| Formula | Space group | Case | Method | Result |
|---|---|---|---|---|
| SnSiGe2 | Pmc2_1 | - | r2SCAN meta-GGA | lattice constant a 4.121 Å; lattice constant b 8.272 Å; lattice constant c 11.64 Å |
| CdZn2STe2 | Cm | - | HSE06 hybrid DFT | lattice constant a 7.428 Å; lattice constant b 4.289 Å; lattice constant c 10.45 Å; density 5.291 g/cm³; mean distance to the nearest neighbour 2.535 Å; mean distance from Te to its 4 nearest neighbours 2.668 Å |
| HgZn2SSe2 | Imm2 | - | r2SCAN meta-GGA | lattice constant a 4.023 Å; lattice constant b 4.057 Å; lattice constant c 17.43 Å |
| Ni-Cu-Al compound Ni2CuAl4 | I4/mmm | - | r2SCAN meta-GGA | lattice constant a 2.763 Å; lattice constant c 24.42 Å; density 5.146 g/cm³; mean distance to the nearest neighbour 2.530 Å; mean distance from Cu to its 14 nearest neighbours 2.620 Å |
| hafnium platinum germanide Hf6PtGe2 | P31m | Ag atom occupying a Pt lattice site, 1-in-6 replacement | r2SCAN meta-GGA | lattice constant a 7.545 Å; lattice constant c 3.595 Å; mean distance from the doped site to its 6 nearest neighbours 2.729 Å; change in volume per atom 0.208 % |
| lithium silver thallium chloride Li2AgTlCl6 | R3 | - | HSE06 hybrid DFT | lattice constant a 6.593 Å; lattice constant c 18.04 Å |
| Ti2Nb3CN4 | P-6m2 | - | r2SCAN meta-GGA | lattice constant a 2.958 Å; lattice constant c 14.00 Å |
| lead tin selenide PbSnSe2 | P-1 | - | DFT (PBEsol) | lattice constant a 4.250 Å; lattice constant b 7.374 Å; lattice constant c 11.24 Å |
| L10 AuCu | P4/mmm | Pb substituting for Au, 1 in 16 | r2SCAN meta-GGA | lattice constant a 2.950 Å; lattice constant c 3.400 Å; mean distance from the doped site to its 12 nearest neighbours 2.843 Å; change in volume per atom 1.688 % |
| L12 Pt3Sn | Pm-3m | Be atom occupying a Sn lattice site, 1-in-8 replacement | r2SCAN meta-GGA | lattice constant a 4.001 Å; mean distance from the doped site to its 12 nearest neighbours 2.759 Å; change in volume per atom -1.798 % |
| Zr3Ni4Bi2Sb2 | Fmm2 | Ta substituting for Zr (site 2 of 2), 1 in 9 | r2SCAN meta-GGA | lattice constant a 8.634 Å; lattice constant b 8.633 Å; lattice constant c 12.18 Å; mean distance from the doped site to its 4 nearest neighbours 2.504 Å; change in volume per atom -0.713 % |
| Sc6AsP2Sb3 | C2/m | - | r2SCAN meta-GGA | lattice constant a 6.825 Å; lattice constant b 11.81 Å; lattice constant c 6.986 Å |